orthorhombic perovskite NaCoF3(100) surface, t_film = 5.6 Å
functional: HSEsol
remark: not the ground state
CBM depth below vacuum: 2.23 eV

GaAlSe3 (space group #12), 2D slab, 1L
functional: r2SCAN+D3(BJ)
⟨dNN⟩: 2.398 Å
vertical height h between the lowest and highest atoms: 8.680 Å
cell length a: 3.669 Å
b-axis lattice constant: 12.77 Å

AgAl3As2Se2 (space group #115), substitutional I impurity at the Se site (I_Se), doped with 12.5% iodine
functional: DFT-HSE06
computed maximum gap around the Fermi energy: 1.909 eV
computed gap between the highest occupied and lowest unoccupied levels: 0.000 eV

CaAuZn3 (space group #63)
functional: DFT-PBEsol
ΔHf: -0.36 eV atom⁻¹

MgZn3SSe3 (space group #8)
functional: PET-OMAD-S (machine-learned potential)
ΔHf: -0.84 eV atom⁻¹

CmAs (space group Fm-3m), (001) surface, 8.7 Å film
functional: DFT-PBEsol
remark: doubtful
spin polarization near the Fermi level: 48.35 %

Pd2AuCu2 (space group C2/m)
functional: PET-MAD-S 1.6 (machine-learned potential)
frequency of the lowest Γ-point optical mode (negative values denote imaginary frequencies): 97.30 cm-1

Ti4MoIr5(110) surface (space group #123), t_film = 8.1 Å
functional: DFT-HSE06
remark: doubtful: it includes the strain energy of another functional's geometry
surface energy: 2.64 J/m^2

Mg3Y3PtGa2 (space group #157)
functional: DFT-r2SCAN
density of electronic states g(E) within roughly 0.4 eV on either side of the Fermi level: 0.673 states/eV per atom

In2Ga2SnO8 (space group C2/m), neutral Sn-on-In antisite, 39-atom cell, from the pure elements
functional: DFT-r2SCAN
E_form: 1.22 eV

Sr4BiTe2Br (space group #139)
functional: HISS+SOC
computed Eg: 1.36 eV

Nb4NiAs(101) surface (space group #124), t_film = 7.8 Å
functional: DFT-r2SCAN
WF: 4.07 eV